First-principles data

amorphous SiO₂ with 4.1 OH/nm², reaction O-[C3H9Si]* + Ir(acac)3 → O-Ir(acac)2* + [C3H9Si]acac (Ir(acac)3 = tris(acetylacetonato)iridium) at a full inhibitor layer of (dimethylamino)trimethylsilane (bound by SiMe3(NMe2) + H* → SiC3H9* + C2H7N; 2.8 per nm²), less one molecule per cell,, 1.45 nm² supercell, gas pressure 10 Pa by transition-state theory on optB88-vdW//r2SCAN+rVV10 (remark: not checked against measurements; a higher saddle may lie on the way; one patch of a glass that a learned potential made; the slab has a lower form; with estimated vibrations) → base-10 logarithm of the per-site net rate in s⁻¹ at 150 °C, assuming no competing reactions -29.6, base-10 logarithm of the per-site net rate in s⁻¹ at 250 °C, assuming no competing reactions -24.8, base-10 logarithm of the per-site net rate in s⁻¹ at 350 °C, assuming no competing reactions -21.6